Computed values

YPd2Ge2 (I4/mmm), (100) surface, 8.4 Å film by MACE-MPA-0 (machine-learned potential) -> surface energy per unit area 1.15 J m-2